Calculated properties

Formula	Space group	Case	Method	Result
alpha-AuTi	-	-	MACE-MPA-0 (machine-learned potential)	ΔHf -0.43 eV per atom
CdMgC₃	No. 10	1:1 superlattice	PBEsol	volume 12.0 Å³/atom
Hf₂ScP	No. 63	-	r2SCAN	average DOS within approximately ±0.4 eV of the Fermi level 0.751 states/eV per atom
NiCoFe₂	No. 47	-	PBEsol	lattice parameter a 2.493 Å; unit-cell edge length c 5.014 Å; volumetric mass density 8.802 g/cm3; mean distance to the closest neighbouring atom 2.472 Å; mean bond length at the Ni site for 12-fold coordination 2.485 Å